First-principles data

[transition-state theory on r²SCAN+rVV10] amorphous phase of GeSe2, one NH3 molecule, at the bottleneck in one periodic cell, closest contact 2.40 Å between H of the gas and Se of the glass, opening centred 2 Å from the nearest atom of the undisturbed structure (remark: not checked against measurements; a learned potential made the glass; may hold only below about 10^2 Pa; a lower path may be missing; the top is approximate, as no saddle converged; uncertain by an order of magnitude or more; a real film may be far more permeable): log10 of the permeability in mol/(m s Pa) (that cell's, dilute gas, 25 °C) = -21.8